First-principles data

When ThTeO5 [C2/c] is calculated with r2SCAN shifted to the HSE06 gap, the onset of direct absorption at 1 per μm is 4.82 eV, the calculated onset above band gap is 0.96 eV, the onset of direct absorption at 10 per μm is 5.30 eV, the direct absorption at 589 nm is 0.00 per μm and the efficiency of an ideal solar cell 0.5 μm thick by direct absorption is 0.0 %.